Computed values

| Crystal | Symmetry | Case | Functional | Result |
|---|---|---|---|---|
| MnFe2Pt4Ni5 | P4mm | uniaxial ε_[001] = +3%, ε⊥ = 0 | PBEsol | average nearest-neighbor distance 2.573 Å; shortest center-to-vertex distance in the Pt coordination polyhedron 2.645 Å; longest Pt bond length in the first coordination shell 2.698 Å |
| K2PtF4 | I4/mmm | on the lattice of K2NiF4 | PBEsol | average nearest-neighbor distance 2.170 Å; average of the 6 shortest interatomic distances from the Pt site 2.070 Å |
| Zr2GeSiO8 | P3 | +1.5% uniaxial strain along [11-20], other dimensions held | PBEsol | average nearest-neighbor distance 1.730 Å; shortest center-to-vertex distance in the Ge coordination polyhedron 1.741 Å; longest Ge bond length in the first coordination shell 1.744 Å |
| NbRu | P-6m2 | in the unit cell of NbCu | PBEsol | average nearest-neighbor distance 2.726 Å; average of the 12 shortest interatomic distances from the Ru site 2.758 Å |
| Hf4Ti2C3N3 | Pm | under +2.25% shear between [001] and [010] | PBE | average nearest-neighbor distance 2.204 Å; shortest center-to-vertex distance in the C coordination polyhedron 2.136 Å; longest C bond length in the first coordination shell 2.313 Å |
| In2Ga3Sb5 | R3m | +2% biaxial strain in the (0001) plane, other dimensions held | PBE | average nearest-neighbor distance 2.756 Å; shortest center-to-vertex distance in the Ga coordination polyhedron 2.710 Å; longest Ga bond length in the first coordination shell 2.789 Å |
| Ba2Ni5Ge4 | C2/m | +1.6% (010) biaxial strain, out-of-plane dimension fixed | r2SCAN | average nearest-neighbor distance 2.522 Å; shortest center-to-vertex distance in the Ba coordination polyhedron 3.402 Å; longest Ba bond length in the first coordination shell 4.120 Å |
| ScTaC2 | P63/mmc | in the unit cell of ScTaN2 | PBEsol | average nearest-neighbor distance 2.181 Å; average of the 6 shortest interatomic distances from the C site 2.194 Å |
| Sr4Cl5F3 | P-43m | in the unit cell of Ca4Cl5F3 | r2SCAN | average nearest-neighbor distance 2.712 Å; average of the 8 shortest interatomic distances from the Sr site 2.740 Å |
| BaSrZr2O6 | Fm-3m | in the unit cell of BaCaZr2O6 | r2SCAN | average nearest-neighbor distance 2.253 Å; average of the 12 shortest interatomic distances from the Sr site 2.942 Å |
| Pd3Au3Sn2 | Amm2 | in the unit cell of Co3Au3Sn2 | PBEsol | average nearest-neighbor distance 2.646 Å; average distance from the Pd site to its first coordination shell 2.736 Å |
| ferroelectric LiTaO3 | - | uniaxial ε_[0001] = +1.6%, ε⊥ = 0 | PBEsol | average nearest-neighbor distance 1.944 Å; shortest center-to-vertex distance in the Li coordination polyhedron 2.059 Å; longest Li bond length in the first coordination shell 2.284 Å |